Calculated properties

IrNiCsCl₆ [P312] was studied in DFT (PBEsol) (remark: without LO-TO splitting), where its highest optical phonon frequency at Γ equals 338 cm^-1.
Sn₂PbSe₃ [P3̄m1] was studied in vdW-DF2 (remark: without LO-TO splitting), where its highest optical phonon frequency at Γ equals 145 cm^-1.